| formula | case | method | remark | infrared intensity (per cell, field normal to the surface) [km/mol] |
|---|---|---|---|---|
| hydroxylated (-111)-oriented monoclinic HfO2 surface with 2.3 × 10¹⁴ terminal and 2.3 × 10¹⁴ bridging OH per cm² | band of the O-Si stretch of SiH bonded to Hf and two O (one mode per cell) at the reacting site after the step O-H* + SiH3(NSi2H6) → O-SiH3* + disilazane, 1.3 nm² supercell | PBEsol | not checked against measurements; the product may have lower forms | 43 |
| bare ruthenium (0001) substrate | band of the skeletal bend at CH bonded to two C and Ru (mixed with the bend of CH bonded to two C and Ru; the 2nd highest in wavenumber of 4 such; one mode per cell) at the reacting site after the step RuCp2 → C10H9Ru* + H* (RuCp2 dissociates at a C-H bond of a ring), 1.0 nm² supercell | r2SCAN+rVV10 | not checked against measurements; the product may have lower forms | 0.2 |
| Ge(100)-(2×1), with one OH and one H on each dimer, and every OH on the same side of the row | band of the O-H stretch of weakly hydrogen-bonded OH bonded to Ge and Hf (one mode per cell) at the reacting site after the step O-H* + HfCl4 → O-HfCl3* + HCl, 1.3 nm² cell | PBEsol | not checked against measurements; the product may have lower forms | 37 |
| bare β-Si3N4(0001) | band of the antisymmetric deformation of CH3 bonded to Si (mixed with the umbrella of CH3 bonded to N; 5 modes per cell) at the reacting site after the step SiMe3(NMe2) → SiMe3* + NMe2*, 1.5 nm² cell | r2SCAN+rVV10 | not checked against measurements; the product may have lower forms | 6.5 |